{"compound": "Ca3Mo2O7", "space_group": "Cc", "method": "r2SCAN+U+rVV10", "mean atomic volume [Å^3/atom]": 12.6}